{"compound": "gas-phase dissociation In(allyl)Me → InMe + allyl", "method": "CCSD(T)//ωB97X-D3(BJ)", "remark": "not checked against measurements", "bond dissociation energy at 0 K [eV]": 0.51}
{"compound": "the gas-phase dissociation TaCl(NMe2) → TaCl + NMe2", "method": "PBE0-D3(BJ)//ωB97X-D3(BJ)", "remark": "not checked against measurements; a ground state's spin is unsure", "bond dissociation energy at 0 K [eV]": 4.30}
{"compound": "gas-phase dissociation HiPr-amd → CH3CHNHC(CH3)NCH(CH3)2 + CH3", "system": "parent molecule: N,N'-diisopropylacetamidine", "method": "PBE0-D3(BJ)//ωB97X-D3(BJ)", "remark": "not checked against measurements", "bond dissociation energy at 0 K [eV]": 3.32}
{"compound": "the gas-phase dissociation MoBr5 → MoBr4 + Br", "method": "CCSD(T)//ωB97X-D3(BJ)", "remark": "not checked against measurements; some of this molecule's thresholds have a large triples correction", "bond dissociation energy at 0 K [eV]": 1.26}
{"compound": "gas-phase dissociation SiCpMe → SiCp + CH3", "method": "ωB97M-V//ωB97X-D3(BJ)", "remark": "not checked against measurements", "bond dissociation energy at 0 K [eV]": 3.02}
{"compound": "the gas-phase dissociation InCl3 → InCl2 + Cl", "method": "B2GP-PLYP-D3(BJ)//ωB97X-D3(BJ)", "remark": "not checked against measurements", "bond dissociation energy at 0 K [eV]": 3.59}
{"compound": "gas-phase dissociation SiCl3(NEtMe) → SiCl2(NEtMe) + Cl", "method": "r2SCAN-D4//ωB97X-D3(BJ)", "remark": "not checked against measurements", "bond dissociation energy at 0 K [eV]": 4.58}
{"compound": "the gas-phase dissociation HCOCl → CHCl + O", "method": "r2SCAN-D4//ωB97X-D3(BJ)", "remark": "not checked against measurements; a ground state's spin is unsure", "bond dissociation energy at 0 K [eV]": 7.78}
{"compound": "reaction SiFClI2(g) → SiFI2(g) + Cl(g)", "method": "CCSD(T)//ωB97X-D3(BJ)", "remark": "not checked against measurements", "bond dissociation energy at 0 K [eV]": 4.53}
{"compound": "gas-phase dissociation SnHEt3 → SnHEt2 + C2H5", "method": "PBE0-D3(BJ)//ωB97X-D3(BJ)", "remark": "not checked against measurements", "bond dissociation energy at 0 K [eV]": 2.63}
{"compound": "gas-phase dissociation CH2=C=O → CHCO + H", "system": "parent molecule: ketene", "method": "CCSD(T)//ωB97X-D3(BJ)", "remark": "not checked against measurements", "bond dissociation energy at 0 K [eV]": 4.51}
{"compound": "gas-phase dissociation AsHMe → AsH + CH3", "method": "ωB97M-V//ωB97X-D3(BJ)", "remark": "not checked against measurements", "bond dissociation energy at 0 K [eV]": 2.52}
{"compound": "gas-phase dissociation GaMe3(NCMe) → GaMe3 + MeCN", "system": "NCMe: acetonitrile", "method": "ωB97M-V//ωB97X-D3(BJ)", "remark": "not checked against measurements", "bond dissociation energy at 0 K [eV]": 0.43}
{"compound": "the gas-phase dissociation InMeBr → InMe + Br", "method": "B2GP-PLYP-D3(BJ)//ωB97X-D3(BJ)", "remark": "not checked against measurements", "bond dissociation energy at 0 K [eV]": 2.25}
{"compound": "the gas-phase dissociation ZrCl(OMe)2 → ZrCl(OMe) + OCH3", "method": "B2GP-PLYP-D3(BJ)//ωB97X-D3(BJ)", "remark": "not checked against measurements; a ground state's spin is unsure", "bond dissociation energy at 0 K [eV]": 5.31}
{"compound": "gas-phase dissociation SiH2(vinyl) → SiH2 + C2H3", "method": "B2GP-PLYP-D3(BJ)//ωB97X-D3(BJ)", "remark": "not checked against measurements", "bond dissociation energy at 0 K [eV]": 3.25}
{"compound": "reaction NiO2(g) → NiO(g) + O(g)", "method": "r2SCAN-D4//ωB97X-D3(BJ)", "remark": "not checked against measurements; a ground state's spin is unsure", "bond dissociation energy at 0 K [eV]": 3.19}
{"compound": "reaction WH2F(g) → WH2(g) + F(g)", "method": "B2GP-PLYP-D3(BJ)//ωB97X-D3(BJ)", "remark": "not checked against measurements", "bond dissociation energy at 0 K [eV]": 5.85}
{"compound": "the gas-phase dissociation InH2(OSiMe3) → InH2 + OSiMe3", "method": "r2SCAN-D4//ωB97X-D3(BJ)", "remark": "not checked against measurements", "bond dissociation energy at 0 K [eV]": 3.91}
{"compound": "reaction IrHF(g) → IrH(g) + F(g)", "method": "CCSD(T)//ωB97X-D3(BJ)", "remark": "not checked against measurements; a ground state's spin is unsure", "bond dissociation energy at 0 K [eV]": 3.91}
{"compound": "the gas-phase dissociation HOCl → ClO + H", "method": "r2SCAN-D4//ωB97X-D3(BJ)", "remark": "not checked against measurements", "bond dissociation energy at 0 K [eV]": 3.76}
{"compound": "loss of OH from GaF(OH)2 to give GaF(OH) in the gas phase", "method": "PBE0-D3(BJ)//ωB97X-D3(BJ)", "remark": "not checked against measurements", "bond dissociation energy at 0 K [eV]": 4.12}
{"compound": "gas-phase dissociation HfCl2(OtBu) → HfCl2 + OtBu", "method": "ωB97M-V//ωB97X-D3(BJ)", "remark": "not checked against measurements", "bond dissociation energy at 0 K [eV]": 5.25}
{"compound": "loss of OH from MoF2(OH) to give MoF2 in the gas phase", "method": "PBE0-D3(BJ)//ωB97X-D3(BJ)", "remark": "not checked against measurements", "bond dissociation energy at 0 K [eV]": 4.34}
{"compound": "loss of NO from CF3NO to give CF3 in the gas phase", "system": "parent molecule: trifluoronitrosomethane", "method": "CCSD(T)//ωB97X-D3(BJ)", "remark": "not checked against measurements", "bond dissociation energy at 0 K [eV]": 1.72}
{"compound": "the gas-phase dissociation HfI(NMe2) → HfI + NMe2", "method": "r2SCAN-D4//ωB97X-D3(BJ)", "remark": "not checked against measurements", "bond dissociation energy at 0 K [eV]": 4.14}
{"compound": "gas-phase dissociation AlH2(vinyl) → AlH2 + C2H3", "method": "r2SCAN-D4//ωB97X-D3(BJ)", "remark": "not checked against measurements", "bond dissociation energy at 0 K [eV]": 3.59}
{"compound": "reaction HfClBr(g) → HfCl(g) + Br(g)", "method": "ωB97M-V//ωB97X-D3(BJ)", "remark": "not checked against measurements; spin-contaminated", "bond dissociation energy at 0 K [eV]": 4.49}
{"compound": "gas-phase dissociation Mo(allyl)(CO)2 → Mo(allyl)(CO) + CO", "method": "B2GP-PLYP-D3(BJ)//ωB97X-D3(BJ)", "remark": "not checked against measurements; a ground state's spin is unsure; spin-contaminated", "bond dissociation energy at 0 K [eV]": 1.93}
{"compound": "gas-phase dissociation 4-NCC6H4NH2 → C7H4N (SMILES N#Cc1cc[c]cc1) + NH2", "system": "parent molecule: 4-aminobenzonitrile", "method": "r2SCAN-D4//ωB97X-D3(BJ)", "remark": "not checked against measurements", "bond dissociation energy at 0 K [eV]": 4.30}
{"compound": "gas-phase dissociation BMe(NH3) → BMe + NH3", "method": "PBE0-D3(BJ)//ωB97X-D3(BJ)", "remark": "not checked against measurements", "bond dissociation energy at 0 K [eV]": 0.49}
{"compound": "reaction GeHBr(g) → GeBr(g) + H(g)", "method": "PBE0-D3(BJ)//ωB97X-D3(BJ)", "remark": "not checked against measurements", "bond dissociation energy at 0 K [eV]": 2.66}